Simulation summary

## MnVO(PO4) (space group P-1)
r2SCAN+U results
C45: 9.3 GPa
C46: -3.1 GPa
C56: 9.1 GPa

## Ti3Cu4Ga4 (space group Immm)
DFT-r2SCAN results
C11: 197 GPa
C12: 79.3 GPa
C13: 84.1 GPa
C22: 259 GPa
C23: 89.9 GPa
C33: 250 GPa